Computed values

Task: estimate the GGA-PBEsol result for BaSrPbRuO6 [F-43m, No. 216] (remark: not the ground state).
Answer: energy of formation -1.80 eV/atom

Task: estimate the r²SCAN+rVV10 result for Cu5In2 [Cccm, No. 66].
Answer: volume 14.3 Å³/atom

Task: estimate the HSE12 result for ZrFe2Sb [P63/mmc] (remark: not the ground state).
Answer: volume 17.6 Å³/atom

Task: estimate the r²SCAN+D3(BJ) result for C2H2N2S [Pnma, No. 62] (remark: without LO-TO splitting).
Answer: top optical phonon 3493 cm-1

Q: What does r²SCAN+rVV10 give for Sn5Te6 [R-3m, No. 166]?
A: The density of states within about 0.4 eV of the Fermi level is 0.416 states/eV per atom.

Q: What does r²SCAN0 give for ZrSn2S4Se2 [C2/m, No. 12] ((001) in-plane biaxial strain of +3%)?
A: The calculated smallest direct gap is 1.919 eV.

Task: estimate the r²SCAN result for Ti2Pt3 [Cmcm, No. 63] (uniaxial [001] strain of +2.4%, laterally clamped).
Answer: density of states within about 0.2 eV of the Fermi level 0.583 states/eV per atom, energy relative to the unstrained cell 8.392 meV/atom and uniaxial stress, positive in tension 7.279 GPa

Q: What does r²SCAN give for β-Mn2V2O7 [C2/m]?
A: The lowest optical phonon at the zone centre (negative if imaginary) is 80.06 cm⁻¹.

Q: What does MACE-MPA-0 (machine-learned potential) give for CrAu8 [I4/mmm]?
A: The volume is 17.9 Å³/atom.

Q: What does optB88-vdW give for Sr2Cu2Al [R-3m]?
A: The density of states within about 0.2 eV of the Fermi level is 0.678 states/eV per atom.

Q: What does evGW0@r²SCAN give for rutile TiO2 [P42/mnm]?
A: The calculated smallest direct gap is 3.538 eV.
Experimentally, it has a smallest direct gap of 3.2 eV (rutile).

Q: What does GGA-PBEsol give for Co2AlGa2 [P-3m1, No. 164]?
A: The volume is 13.2 Å³/atom.

Task: estimate the r²SCAN result for NbGeC2 [P3m1, No. 156] ((0001) in-plane biaxial strain of -1%).
Answer: density of states within about 0.4 eV of the Fermi level 0.311 states/eV per atom, energy relative to the unstrained cell 3.369 meV/atom and mean in-plane stress, positive in tension -3.929 GPa

Task: estimate the GGA-PBEsol result for ordered Ga0.6In0.2Al0.2N [R3m, No. 160].
Answer: volume 9.8 Å³/atom

Q: What does r²SCAN+rVV10 give for TiMo3SSe7 [Cm, No. 8] (at p = 1 GPa)?
A: The density of states within about 0.4 eV of the Fermi level is 0.312 states/eV per atom.

Q: What does r²SCAN give for Ag5Pd3 [P2/m, No. 10] (keeping the Ag5Cu3 lattice)?
A: The density of states within about 0.2 eV of the Fermi level is 0.326 states/eV per atom.